First-principles data

According to rev-vdW-DF2, MoCp adsorbed on Mo(110) has a net Bader charge on the adsorbate of -1.11 e, a work function change on adsorption (one adsorbate per 1.12 nm²) of -0.85 eV and a highest harmonic wavenumber of the adsorbate of 3044 cm-1.